{"compound": "Zn₄Cd₂S₃Te₃", "space_group": "P3m1, no. 156", "method": "LAK", "conduction-band effective mass [m0]": 0.17}
{"compound": "SnIrSc₂", "space_group": "P4/mmm, no. 123", "method": "SevenNet-0 (machine-learned potential)", "B_0 [GPa]": 91}
{"compound": "AgRhMg₄", "space_group": "P4/mmm, no. 123", "method": "r²SCAN", "ρ_0λ along c [10⁻¹⁶ Ω m²]": 16.98}
{"compound": "sodium azide", "space_group": "R3̄m, no. 166", "system": "R3̄m symmetry prior to optimization", "method": "PET-OMAD-S+D3(BJ) (machine-learned potential)", "mean atomic volume [Å^3/atom]": 14}